Computed values

We ran r2SCAN+D3(BJ) on NiTe (nickel(II) telluride) [R-3m, rhombohedral] (-2% axial strain in the [1-100] direction) and found that its lattice constant a is 3.765 Å, its lattice parameter c is 19.95 Å, its density is 7.477 g/cc, its avg. NN distance r_NN is 2.460 Å, its shortest Te–neighbor distance in the first coordination shell is 2.460 Å and its largest Te–ligand distance in the first coordination shell is 2.523 Å. When unstrained NiTe (imgreite, P63/mmc) is measured, the density is 8.47 g/cm³ (calculated from X-ray cell).
We ran DFT (r2SCAN) on ScSH [P-6m2, hexagonal] and found that its lattice constant a is 3.505 Å, its lattice parameter c is 3.528 Å, its density is 3.452 g/cc and its avg. NN distance r_NN is 2.244 Å.
When Zn₃HgSTe₃ [Amm2, orthorhombic] is calculated with DFT (r2SCAN), the lattice constant a is 4.298 Å, the lattice constant b is 8.542 Å, the lattice parameter c is 12.12 Å, the density is 6.059 g/cc and the avg. NN distance r_NN is 2.520 Å.
When Ta₂NaKO₆ [Fm-3m, cubic] is calculated with hybrid DFT (HSE06), the lattice constant a is 7.930 Å, the density is 6.926 g/cc, the avg. NN distance r_NN is 2.147 Å, the shortest Ta–neighbor distance in the first coordination shell is 1.982 Å and the largest Ta–ligand distance in the first coordination shell is 1.982 Å.
When PdCoNb₄Ti₆ [I4/mmm, tetragonal] ((110) in-plane biaxial strain of +1%) is calculated with DFT (PBEsol), the lattice constant a is 4.412 Å, the lattice parameter c is 19.63 Å, the density is 7.167 g/cc, the avg. NN distance r_NN is 2.724 Å, the shortest Pd–neighbor distance in the first coordination shell is 2.672 Å and the largest Pd–ligand distance in the first coordination shell is 2.672 Å.
When Mn₂CaGe₂ [Fmmm, orthorhombic] is calculated with DFT (r2SCAN), the lattice constant a is 5.943 Å, the lattice constant b is 5.948 Å, the lattice parameter c is 10.95 Å, the density is 5.067 g/cc, the avg. NN distance r_NN is 2.688 Å and the mean interatomic distance between manganese and its 4 nearest neighbouring atoms is 2.550 Å.
We ran hybrid DFT (HSE06) on TlKI₂ [R3m, rhombohedral] and found that its lattice constant a is 4.926 Å, its lattice parameter c is 26.09 Å, its density is 4.520 g/cc, its avg. NN distance r_NN is 3.566 Å and its mean interatomic distance between thallium and its 6 nearest neighbouring atoms is 3.562 Å.
When AlIn₂N₃ [P3m1, trigonal] is calculated with DFT (r2SCAN), the lattice constant a is 3.381 Å, the lattice parameter c is 8.388 Å, the density is 5.973 g/cc, the avg. NN distance r_NN is 2.017 Å, the shortest Al–neighbor distance in the first coordination shell is 1.857 Å and the largest Al–ligand distance in the first coordination shell is 2.025 Å.